First-principles data

## orthorhombic Bi2S3, +1.5% biaxial strain in the (100) plane, other dimensions held
HSE06+D3(BJ) results
calculated Eg: 1.94 eV
measured: unstrained Bi2S3 (Pnma): band gap = 1.3 eV (direct)